When monoclinic LaYTa2O8 (No. 5) is calculated with PBEsol, the shortest center-to-vertex distance in the Ta coordination polyhedron is 1.867 Å and the distance from Ta to its farthest first-shell neighbor is 1.958 Å.
We ran PBE+U on cubic Ni6CuO8 (No. 225) and found that its net magnetization is 0.03 μB/atom.